First-principles data

Task: estimate the r2SCAN+rVV10 result for interstitial magnesium in orthorhombic GeSe (remark: the guest may have taken a host atom's site; this charge state isn't settled).
Answer: nearest-neighbour distance d_NN of Mg (neighbour: Se), charge 0 2.46 Å

Q: What does DD-RSH-CAM give for Mg on Cd's site in wurtzite CdSe in P63mc?
A: The nearest-neighbour distance d_NN of Mg (neighbour: Se), charge 0 is 2.56 Å and the magnitude of the Mg displacement from its lattice site for defect charge 0 is 0.01 Å.